DFT results

[r2SCAN meta-GGA] rhombohedral CsO3Cl (space group R3m), selenium atom occupying a chlorine lattice site, substituted fraction x = 1/7: calculated widest gap in the density of states around EF = 4.534 eV, calculated HOMO-LUMO energy gap ΔEHL = 1.131 eV
[HSE06 hybrid DFT] Al4P2AsSb (space group I-4), Si substituting for P (site 1 of 2), 1 in 8 (remark: doubtful): calculated widest gap in the density of states around EF = 0.722 eV, net magnetic moment of the simulation cell (spin only) = 1 μB
[HISS] PtAgO2 (space group C2/m): calculated widest gap in the density of states around EF = 2.034 eV, calculated HOMO-LUMO energy gap ΔEHL = 2.034 eV
[HSE06 hybrid DFT] orthorhombic Ga8P6AsSb (space group Amm2), neutral gallium vacancy (next to 1 As, 2 P and 1 Sb), 32-atom simulation cell: calculated widest gap in the density of states around EF = 0.512 eV, calculated HOMO-LUMO energy gap ΔEHL = 0.000 eV
[HISS] Hf2PtSe4Te2, neutral Pt-on-Se antisite (site 3 of 4) in a sheet, 27-atom cell (remark: doubtful): calculated widest gap in the density of states around EF = 0.677 eV, calculated HOMO-LUMO energy gap ΔEHL = 0.677 eV
[HSE06 hybrid DFT] tetragonal HgCd2S2Te (space group I-4m2), zinc atom occupying a cadmium lattice site, substituted fraction x = 1/10: calculated widest gap in the density of states around EF = 0.985 eV, calculated HOMO-LUMO energy gap ΔEHL = 0.985 eV
[DFT-LDA] SnZnO2 (space group Pm), neutral Sn-on-Zn antisite (site 1 of 2), 32-atom cell: calculated widest gap in the density of states around EF = 0.780 eV, calculated HOMO-LUMO energy gap ΔEHL = 0.780 eV
[DFT (PBEsol)] monoclinic CoBaS2O8 (space group C2/m), neutral oxygen vacancy (site 3 of 3), 36-atom simulation cell (remark: doubtful): calculated widest gap in the density of states around EF = 0.653 eV